First-principles data

compound; symmetry; system; method; remark; surface formation energy [J/m^2]
(10-11)-oriented Co2PtNi2 surface; R-3m, No. 166; 4.4 Å film; r2SCAN; -; 2.17
(110)-oriented Pd5Ni surface; P4/mmm, No. 123; 5.8 Å film; HISS; doubtful: it includes the strain energy of another functional's geometry; 1.35
Ruddlesden-Popper Ba2SnO4; I4/mmm; (100) surface, 10.4 Å film; MS1; doubtful: it includes the strain energy of another functional's geometry; 0.87
(10-10)-oriented Sc2C surface; P-3m1, No. 164; 14.2 Å film; r2SCAN; doubtful: the cells may differ in a second way, such as a distortion that only some of them made, so their differences needn't come from the stated change; 1.63
(100)-oriented CsYbI3 surface; Pnma, No. 62; 8.6 Å film; r2SCAN; -; 0.20
beta-cristobalite-type GeO2; I-42d; (110) surface, 5.4 Å film; LDA; doubtful: it includes the strain energy of another functional's geometry; 1.63
(100)-oriented CaAl2Se4 surface; I422, No. 97; 3.7 Å film; PET-MAD-S 1.6 (machine-learned potential); -; 0.23
(100)-oriented BaAu3Ge surface; I4mm, No. 107; 4.7 Å film; PBEsol; -; 0.75
(001)-oriented MgIr2O6 surface; P42/mnm, No. 136; 9.3 Å film; HSE06; doubtful: it includes the strain energy of another functional's geometry; 2.07
BaCaGe; Pnma; (100) surface, 8.5 Å film; PBEsol; -; 0.87
(110)-oriented Zr3ZnN surface; Cmcm, No. 63; 6.4 Å film; CHGNet 0.3.0 (machine-learned potential); -; 1.24
(010)-oriented ordered In0.5Al0.5P0.5Sb0.5 surface; Cc, No. 9; 4.2 Å film; PET-OMat-S (machine-learned potential); -; 0.42
BaIr2In5; Immm; (100) surface, 10.9 Å film; LDA; doubtful: it includes the strain energy of another functional's geometry; 1.13
(110)-oriented PbZrF6 surface; Cmme, No. 67; 6.2 Å film; PET-OMat-S (machine-learned potential); -; 0.24
(110)-oriented BaB6 surface; Pm-3m, No. 221; 6.0 Å film; MACE-MPA-0 (machine-learned potential); -; 1.79
(10-11)-oriented ilmenite-type ZnTiO3 surface; -; 4.2 Å film; PBEsol; -; 0.75
(100)-oriented CrP surface; I41md, No. 109; 10.5 Å film; PET-OMat-S (machine-learned potential); -; 2.28
(110)-oriented NaLi2Sb surface; Fm-3m, No. 225; 7.2 Å film; PET-MAD-S 1.6 (machine-learned potential); -; 0.60
(100)-oriented Zn3SSeTe surface; Imm2, No. 44; 8.1 Å film; r2SCAN; -; 0.36
(010)-oriented Sr6SeTe5 surface; C2/m, No. 12; 20.8 Å film; HSE12s; doubtful: it includes the strain energy of another functional's geometry; 0.59
HfSeTe; F-43m; (001) surface, 10.9 Å film; MACE-MPA-0 (machine-learned potential); -; 0.32
(10-10)-oriented ordered SrNi2Ge0.5Si0.5 surface; P-3m1, No. 164; 7.0 Å film; GAM; doubtful: it includes the strain energy of another functional's geometry; 1.23
W3MoC4; P-6m2; (11-20) surface, 7.2 Å film; r2SCAN; -; 3.90
(110)-oriented MgIrZn surface; I4mm, No. 107; 4.4 Å film; r2SCAN; -; 1.45